Within DFT (PBE), AuCu3-type ScIn₃ (under uniaxial strain of -3.6% in the [111] direction, other dimensions fixed) is found to have a density of states within about 0.2 eV of the Fermi level of 0.481 states/eV per atom.
tetragonal GePb₃ [P-4m2] was studied in SCAN, where its density of states within about 0.2 eV of the Fermi level equals 0.289 states/eV per atom.
Within optB88-vdW, rhombohedral ordered Ge₀.₂Si₀.₈C [R3m] is found to have a density of states within about 0.2 eV of the Fermi level of 0.168 states/eV per atom.
Within DFT (PBE), Co3Cu2 [P3m1] (+2% biaxial strain in the (0001) plane) is found to have a density of states within about 0.2 eV of the Fermi level of 0.845 states/eV per atom, a spin polarisation near the Fermi level of -60.35 %, a largest spin moment on one atom of 1.650 μB and a mean in-plane stress, positive in tension of 6.666 GPa.
hexagonal Ba₂CuSe₃ [P-6] was studied in DFT (LDA) (remark: doubtful: the average over energy may be far from the value at the Fermi level itself, and can even change the other way), where its density of states within about 0.2 eV of the Fermi level equals 0.965 states/eV per atom.
Within WC, cubic RhAl [Pm-3m] (cell parameters taken from NiAl) is found to have a density of states within about 0.2 eV of the Fermi level of 0.219 states/eV per atom and a mean Fermi velocity of 6.454 10⁵ m/s.
Within DFT (r2SCAN), monoclinic TaInAs [C2] is found to have a density of states within about 0.2 eV of the Fermi level of 0.428 states/eV per atom.
Within DFT (LDA), Li4AsI [I4/mmm] is found to have a density of states within about 0.2 eV of the Fermi level of 0.103 states/eV per atom.
orthorhombic ZrVSi₂ [Pmmm] was studied in optB88-vdW, where its density of states within about 0.2 eV of the Fermi level equals 0.764 states/eV per atom.
Within DFT (PBEsol), HfZrCN [P4/mmm] (at 1.5 GPa) is found to have a density of states within about 0.2 eV of the Fermi level of 0.233 states/eV per atom and a mean Fermi velocity of 8.542 10⁵ m/s.
Within DFT (LDA), trigonal MoTeSe [P3m1] (remark: doubtful) is found to have a density of states within about 0.2 eV of the Fermi level of 0.331 states/eV per atom.
Within DFT (PBE), hexagonal AlAs [P6₃/mmc] is found to have a density of states within about 0.2 eV of the Fermi level of 0.246 states/eV per atom and a mean Fermi velocity of 4.600 10⁵ m/s.
hexagonal CdCePd [P-62m] (cell parameters taken from MgCePd) was studied in DFT (PBEsol), where its density of states within about 0.2 eV of the Fermi level equals 2.779 states/eV per atom, its spin polarisation near the Fermi level equals 59.45 % and its largest spin moment on one atom equals 0.534 μB.
hexagonal Mg₂Bi [P-6m2] was studied in DFT (LDA), where its density of states within about 0.2 eV of the Fermi level equals 0.500 states/eV per atom, its mean Fermi velocity equals 9.077 10⁵ m/s and its energy relative to the P6/mmm structure equals -48.14 meV/atom.
Within DFT (LDA), trigonal HfW₂CN₂ [P3m1] is found to have a density of states within about 0.2 eV of the Fermi level of 0.438 states/eV per atom.
Within optB88-vdW, monoclinic TaNbCN [Cm] (-1.2% [100] uniaxial strain) is found to have a density of states within about 0.2 eV of the Fermi level of 0.512 states/eV per atom, a mean Fermi velocity of 3.383 10⁵ m/s, an energy relative to the unstrained cell of 2.088 meV/atom and a uniaxial stress, positive in tension of -5.038 GPa.
tetragonal BaNi₂AsSb [I4mm] was studied in DFT (r2SCAN), where its density of states within about 0.2 eV of the Fermi level equals 0.657 states/eV per atom.
Within WC, orthorhombic ZrHfMo₂Si₄ [Pmm2] is found to have a density of states within about 0.2 eV of the Fermi level of 0.599 states/eV per atom.
Within DFT (PBEsol), orthorhombic FePtNi₆ [Pmm2] (-1% equibiaxial strain in (010)) is found to have a density of states within about 0.2 eV of the Fermi level of 1.234 states/eV per atom, a spin polarisation near the Fermi level of -68.86 %, a largest spin moment on one atom of 2.837 μB, an energy relative to the unstrained cell of 2.557 meV/atom and a mean in-plane stress, positive in tension of -3.474 GPa.
orthorhombic RhNiCu [Fmm2] was studied in DFT (LDA), where its density of states within about 0.2 eV of the Fermi level equals 1.467 states/eV per atom, its mean Fermi velocity equals 2.554 10⁵ m/s, its spin polarisation near the Fermi level equals -31.33 % and its largest spin moment on one atom equals 0.551 μB.
Within DFT (LDA), orthorhombic Li₂Mg [Cmcm] (cell parameters taken from Li₂In) is found to have a density of states within about 0.2 eV of the Fermi level of 0.447 states/eV per atom.
Within DFT (PBE), hexagonal close-packed Ag (+1.5% equibiaxial strain in (0001)) is found to have a density of states within about 0.2 eV of the Fermi level of 0.288 states/eV per atom and a mean Fermi velocity of 12.93 10⁵ m/s.
trigonal ZrTe₂ [P-3m1] (+3% equibiaxial strain in (0001), other strain components zero) was studied in PW91, where its density of states within about 0.2 eV of the Fermi level equals 0.296 states/eV per atom and its mean Fermi velocity equals 4.433 10⁵ m/s.
trigonal WSnS₃Se [P3m1] (+2% equibiaxial strain in (0001)) was studied in vdW-DF-cx, where its density of states within about 0.2 eV of the Fermi level equals 0.255 states/eV per atom.